First-principles data

We ran HSE06 on Ti on Hf's site next to interstitial N in monoclinic HfO2 in P21/c (charge +2, spin 1/2, about C1 symmetry, nucleus: O with 1 N at 1.36 Å, 1 Ti at 2.22 Å and 2 Hf at 2.29 to 2.40 Å, 1.36 Å from the atom with the most spin) and found that its smallest-magnitude principal value of the ¹⁷O hyperfine tensor is 6.20 MHz, its ¹⁷O HFC principal value A<sub>ii</sub> (second largest in magnitude) is 8.74 MHz, its ¹⁷O HFC principal value A<sub>ii</sub> (greatest in magnitude) is -59.4 MHz and its core spin-polarisation contribution to A<sub>iso</sub>(¹⁷O) is 16.0 MHz.
When O_i close to the Ge(001)–Al<sub>2</sub>O<sub>3</sub> boundary (0.1 Å into the amorphous Al2O3 from interface 2, the lower (001) face of Ge against Al2O3, bonded to 1 Al + 2 Ge at charge 0, bonded to 2 Ge at charge -2) is calculated with HISS (remark: one site in one model; a metastable level in HSE06; includes a wider rearrangement of the stack; its rebonding leaves an atom further out short of a bond; the defect moves or rebonds away from this site; not converged with the cell's size; the same calculation in HSE06 missed its lab check), the Fermi energy relative to the Ge VBM at which charge states -1 and -2 are equally stable is 0.69 eV.
We ran LDA on a bilayer of GaSe-type GaInS2 (S-Ga-In-S from the bottom) on HfSe2 in AbC BccB stacking (stacking listed bottom to top, anions in uppercase, layers strained to a common in-plane lattice constant) (remark: not checked against measurements) and found that its VB edge position relative to E<sub>vac</sub> on the upper side is -5.933 eV and its E<sub>CBM</sub> w.r.t. the vacuum above the top surface is -5.678 eV.
We ran LAK on r2SCAN geometries on an In atom (bonded to 5 O; 2.46 Å from the defect) at interstitial H (charge +1; as a hydroxyl; nearest metals Zn at 2.2 Å, In at 2.5 Å, In at 2.7 Å, Zn at 2.8 Å and Zn at 2.9 Å) in amorphous indium zinc oxide with an atomic In:Zn ratio of 1:2 (remark: such values missed their lab check, which had only other elements; a learned potential made the glass) and found that its ¹¹⁵In nuclear quadrupole coupling constant (C_Q) is -94 MHz.
When an O atom (bonded to 3 In at 2.08 to 2.15 Å) in amorphous indium zinc oxide with an atomic In:Zn ratio of 1:1 (non-defective cell, melt-quench realization 6) is calculated with r2SCAN with semicore states (remark: such values missed their lab check; a learned potential made the glass), the nuclear quadrupole coupling constant C_Q of ¹⁷O is 5.36 MHz.
We ran r2SCAN on Sc substituting for Hf neighboring Sr substituting for Hf in ordered Hf<sub>0.5</sub>Zr<sub>0.5</sub>O<sub>2</sub> in Pc (polar orthorhombic, layer-by-layer Hf/Zr ordering on (001), defect charge -1) and found that its atoms-in-molecules (AIM) charge of one oxygen atom 1.5 Å from the defect's center is -0.73 e, its atoms-in-molecules (AIM) charge of one oxygen atom 1.8 Å from the defect's center is -1.34 e, its atoms-in-molecules (AIM) charge of one oxygen atom 2.2 Å from the defect's center is -1.33 e, its q<sub>Bader</sub>(O) for one atom 2.8 Å from the defect center (lower of 2 distinct values at this distance) is -1.33 e, its net Bader charge of one oxygen atom located 2.8 Å from the center of the defect, for the higher-valued of 2 kinds of site there is -0.77 e and its atoms-in-molecules (AIM) charge of one oxygen atom 2.9 Å from the defect's center is -1.34 e.
When the reaction SiHCl3* → SiCl3* + H* on Si-terminated C54-TiSi2(111) precovered with 3.9 (Cp) per nm² (A = 1.82 nm²) is calculated with RPBE//rev-vdW-DF2 (remark: the layer has a lower arrangement that the search missed; DFT didn't follow the whole path; the saddle is mainly another motion than the bond's breaking; the reactant is unbound in this method, so this means little), the E<sub>TS</sub> − E<sub>IS</sub>, with the adsorbed reactant as initial state is 2.25 eV.
We ran harmonic transition-state theory on r2SCAN+rVV10//rev-vdW-DF2 on the reaction Ni(CH2CHCH2)(Cp)* → Ni(Cp)* + CH2CHCH2* on Si-terminated NiSi2(111) precovered with 5.2 H per nm² (A = 1.15 nm²) (remark: the same calculation in rev-vdW-DF2 missed its lab check on clean surfaces' barriers; the layer rearranges into a higher form than its reference, and a lower one may exist; DFT didn't follow the whole path; may be too fast, as any rise to the separated fragments isn't counted) and found that its lg(k<sub>fwd</sub>/s⁻¹) at 200 °C is 6.5, its lg(k<sub>fwd</sub>/s⁻¹) at 300 °C is 7.8, its lg(k<sub>fwd</sub>/s⁻¹) at 400 °C is 8.8 and its log10(reaction probability per collision from the gas) at 300 °C, site blocking by the layer ignored is 0.0.
We ran optB88-vdW//rev-vdW-DF2 on the reaction SiH<sub>3</sub>CH<sub>3</sub>* → CH<sub>3</sub>* + SiH<sub>3</sub>* on Co/Si-terminated CoSi(100) precovered with 3.4 CH<sub>2</sub>CHCH<sub>2</sub> per nm² (A = 1.17 nm²) (remark: not checked against measurements; the layer rearranges into a higher form than its reference, and a lower one may exist) and found that its surface reaction energy ΔE, each adsorbate in its own cell is 0.35 eV.
When Zr on Si's site next to a vacancy of Si in alpha-quartz SiO2 in P3221 (net spin 0 μB at charge 0 and 1 μB at charge -1) is calculated with HISS (remark: a lower electronic state was found; one vibration describes it poorly; such values missed their lab check), the S (q = 0, from the q = -1 geometry) is 72, the effective phonon energy ħΩ in charge state 0, along the 0/-1 configuration coordinate is 40 meV, the S (q = -1, from the q = 0 geometry) is 200 and the effective phonon energy ħΩ in charge state -1, along the 0/-1 configuration coordinate is 26 meV.
When Hf substituting for Al neighboring a N interstitial in w-AlN (charge 0, atom: N with 1 N at 1.49 Å, 2 Al at 1.78 to 1.90 Å and 1 Hf at 2.06 Å, part of the defect) is calculated with HSE06 ΔSCF on r2SCAN geometries (remark: such values missed their lab check), the binding-energy shift of the N 1s photoemission peak from its position in the defect-free material is 0.20 eV.
When an O atom (bonded to 2 In, 1 Ga and 1 Zn; 2.90 Å from the defect) at interstitial H (charge +1; as a hydroxyl; nearest metals In at 2.5 Å, In at 2.6 Å, In at 2.6 Å, In at 2.7 Å and Ga at 2.8 Å) in a-InGaZnO (In:Ga:Zn = 4:1:1) is calculated with LAK on r2SCAN geometries (remark: such values missed their lab check; a learned potential made the glass), the nuclear quadrupole coupling constant C_Q of ¹⁷O is -2.03 MHz.
We ran LAK on r2SCAN geometries on an O atom (bonded to 2 In and 2 Zn; to 2 In, 1 Ga and 1 Zn without the defect; 2.41 Å from the defect) at an O vacancy (charge 0; the missing O was bonded to 1 In and 3 Zn; nearest metals Zn at 1.5 Å, In at 1.9 Å, Zn at 2.3 Å, Zn at 2.5 Å and Zn at 3.7 Å) in a-InGaZnO (In:Ga:Zn = 2:1:2) (remark: such values missed their lab check; a learned potential made the glass) and found that its nuclear quadrupole coupling constant C_Q of ¹⁷O is 4.08 MHz.
When Li substituting for Mg neighboring a Mg vacancy in B1 MgO (charge 0, spin 1/2, about C2v symmetry, nucleus: O with 5 Mg at 2.00 to 2.06 Å, 3.07 Å from the atom with the most spin, mean of 2 alike) is calculated with r2SCAN on HSE06 geometries, the ¹⁷O nuclear quadrupole coupling e²Qq/h is 0.75 MHz and the local spin population from Voronoi analysis is 0.027 electrons.
We ran LDA on HfO<sub>2</sub> (Pca2₁) doped with Ti at 12.5% of the cation sublattice (film orientation (111), biaxial strain -2%, one Hf<sub>28</sub>Ti<sub>4</sub>O<sub>64</sub> SQS, switching path: uniform, via Pbcm, oxygen through the cation planes) (remark: the same calculation in r2SCAN+rVV10 missed its lab check; real films switch at far lower fields) and found that its intrinsic coercive field from the maximum slope of the switching path, forward is 15.5 MV/cm and its E<sub>c</sub>,int from the path's maximum slope, backward direction is 15.0 MV/cm.
When an O atom (bonded to 1 Ga and 3 Zn; 2.59 Å from the defect) at an O vacancy holding one H (charge -1; as H on metal; the missing O was bonded to 1 In, 1 Ga and 2 Zn; nearest metals Zn at 1.9 Å, Zn at 2.0 Å, Ga at 2.0 Å, In at 2.2 Å and Zn at 2.8 Å) in a-InGaZnO (In:Ga:Zn = 1:3:6) is calculated with HSE06 on r2SCAN geometries (remark: such values missed their lab check; a learned potential made the glass; it may ionize in a larger cell; metals trap two of the electrons, and in HSE06 such forms are almost never as stable as charge +1), the nuclear quadrupole coupling constant C_Q of ¹⁷O is -1.81 MHz.
We ran PBE0-D4//rev-vdW-DF2 on solid Er(bipy)(C8H4F3O3)3 (C8H4F3O3 has SMILES O=C(C=C([O-])C(F)(F)F)c1ccco1) (molecular crystal in P21/c with Z = 4 in the primitive cell, ordered approximant of a disordered structure) (remark: the same calculation in rev-vdW-DF2 missed its lab check on differences between like compounds) and found that its magnitude of the static lattice energy (vibrations neglected) is 221.3 kJ mol⁻¹, its approximate solid-to-gas enthalpy change at 298 K (static energy change − 2RT) is 216.3 kJ mol⁻¹ and its ΔE<sub>disp</sub> (D4 part of the static sublimation energy) is 221.6 kJ mol⁻¹.
We ran r2SCAN+rVV10//rev-vdW-DF2 on C<sub>2</sub>H<sub>5</sub> on C<sub>6</sub>H<sub>6</sub>/Mo(110) at a precoverage of 1.7 C<sub>6</sub>H<sub>6</sub>/nm² (A = 1.75 nm²) (remark: the same calculation in rev-vdW-DF2 missed its lab check on clean surfaces; the clean surface's cell may differ in width) and found that its ΔE<sub>ads</sub> relative to the clean surface (positive = weaker adsorption) is 0.20 eV.
When an O atom (bonded to 2 In and 2 Zn; 2.42 Å from the defect) at an O vacancy with one H 2.7 Å away (charge -1; as H on metal; the missing O was bonded to 1 In, 1 Ga and 1 Zn; the metals nearest to the vacant site are In at 1.3 Å, Ga at 1.6 Å, Zn at 2.7 Å, In at 3.1 Å and Ga at 3.4 Å) in amorphous phase of InGaZnO<sub>4</sub> (270 K/ps quench) is calculated with r2SCAN (remark: not checked against measurements; a learned potential made the glass; metals trap two of the electrons, and in HSE06 such forms are almost never as stable as charge +1; without the cell's charged background, about 0.2 eV higher per unit of positive charge; with the core hole its sign may differ), the initial-state ΔBE(O 1s) vs. the O mean in the defect-free film is 0.29 eV and the initial-state O 1s core-level shift (CLS) from the same atom's binding energy in the pristine structure is 0.10 eV.
When Zr substituting for La neighboring an O interstitial in hexagonal La<sub>2</sub>O<sub>3</sub> (charge +2, spin 1/2, about C1 symmetry, nucleus: O with 1 O at 1.33 Å and 4 La at 2.60 to 2.82 Å, 1.33 Å from the atom with the most spin) is calculated with HSE06, the Fermi contact hyperfine coupling a<sub>iso</sub> of ¹⁷O is -31.7 MHz, the anisotropic part b of the ¹⁷O hyperfine interaction (A∥ = a<sub>iso</sub> + 2b) is -61.7 MHz, the ¹⁷O nuclear quadrupole coupling e²Qq/h is -15.5 MHz, the asymmetry parameter η is 0.81, the local spin population from Voronoi analysis is 0.338 electrons and the site-projected net spin of s character (PAW sphere) is 0.006 electrons.
We ran rev-vdW-DF2 on the band of the bend of SiH bonded to three Si (2 modes per cell) at the reacting site after the step SiH2Cl2(g) → SiHCl2* + H* (at the two atoms of one dimer (bare Si and bare Si)) on bare Si(001) slab with the (2×1) reconstruction (simulation cell of 2.4 nm²) (remark: not checked against measurements; the product may have lower forms) and found that its I<sub>IR</sub> per cell (E ⊥ surface) is 0.6 km/mol.
When the elementary step SiHBr<sub>2</sub>* + * → SiHBr* + Br* on W(110) is calculated with rev-vdW-DF2 (remark: this method missed its lab check), the E<sub>TS</sub> − E<sub>IS</sub>, with the adsorbed reactant as initial state is 0.00 eV.
When Pt substituting for B in Al7 B1 N8 in Cm (alloy with an ordered atomic arrangement) is calculated with r2SCAN, the platinum Bader net charge at a total defect charge of +3 is 1.20 e, the platinum Bader net charge at a total defect charge of +2 is 1.05 e, the platinum Bader net charge at a total defect charge of +1 is 0.88 e, the platinum Bader net charge at a total defect charge of -2 is -0.06 e and the platinum Bader net charge at a total defect charge of -3 is -0.61 e.
When GaN(0001) with 75% of the surface Ga atoms terminated by NH<sub>2</sub> and 25% by NH<sub>3</sub>, after replacement of 1.0 NH<sub>2</sub>/nm² with Cl (cell area 1.05 nm²) is calculated with HSE06//r2SCAN+rVV10 (remark: the polar slab has an unscreened field), the valence band maximum of the slab's upper half relative to vacuum is -6.15 eV and the LUMO energy of the top half of the slab with respect to the vacuum level is -1.90 eV.